| formula | space group | method | result |
|---|---|---|---|
| Ni₉CuZn₂ | P4/mmm | r2SCAN | energy of formation -0.1 eV per atom |
| Ca₂ZnN₂ | C2/m | r2SCAN | shear modulus 33.4 GPa; Young's modulus 86.0 GPa; Poisson ratio 0.29; density 3.53 g/cm³; hydrostatic bulk modulus 61.5 GPa; universal anisotropy index 1.7 |
| DyTc2 | P63/mmc | r2SCAN | reflectance (450 nm) 62 %; reflectance (550 nm) 63 %; reflectance (633 nm) 65 %; reflectance (650 nm) 65 % |
| Na2Ni7O14 | P-1 | r2SCAN+U | mean Bader basin volume (Na) 9.4 Å³; mean Bader basin volume (Ni) 6.9 Å³; mean Bader basin volume (O) 13.4 Å³ |
| LaYSbTe | R3m | r2SCAN+rVV10 | unscreened plasma energy of free electrons 4.13 eV; lowest plasmon 1.29 eV; width of clear window above plasmon 0.20 eV; sunlight absorbed by an opaque piece 60 %; daylight through a 10 nm film 51 %; width of hyperbolic range 0.00 eV |
| Sr6ScGa(BO3)6 | R-3 | r2SCAN | field gradient Vzz (B) 2.70 ×10²¹ V/m²; field gradient's asymmetry (B) 0.18; quadrupole coupling size (B) 2.65 MHz; highest NQR line (B) 1.33 MHz |
| NaLu(SeO₄)₂ | C2/m | r2SCAN | mean Bader basin volume (Na) 9.0 Å³; mean Bader basin volume (Lu) 12.0 Å³; mean Bader basin volume (Se) 8.4 Å³; mean Bader basin volume (O) 17.3 Å³ |
| ordered Zr₀.₇₅Ti₀.₂₅Zn₂ | R3m | r2SCAN | resistivity times mean free path along worst axis 18.4 ×10⁻¹⁶ Ω m²; spin polarisation of current 1 % |
| Hf₅TiC₅ | C2/m | r2SCAN | energy of formation -0.9 eV per atom |
| FeNi4 | Immm | r2SCAN | interband ε2 (0.5 eV) 53; interband ε2 (0.75 eV) 45; interband ε2 (1 eV) 32; interband ε2 (1.25 eV) 28; interband ε2 (1.5 eV) 29; interband ε2 (2 eV) 25 |
| Ba₃Rh₄Ge₁₆ | I4/mmm | r2SCAN | colour CIELAB (L*) 78; colour CIELAB (a*) 2; colour CIELAB (b*) -1; colour CIELAB (C*) 2 |
| SrMg3Ge2 | C2/m | HSE06 | calculated band gap 0.0 eV |